At the HSE06 hybrid DFT level, an interstitial sodium atom in BN (F-43m) (remark: this charge state isn't settled) shows a nearest-neighbor Na-B distance (charge state -1) of 1.80 angstrom.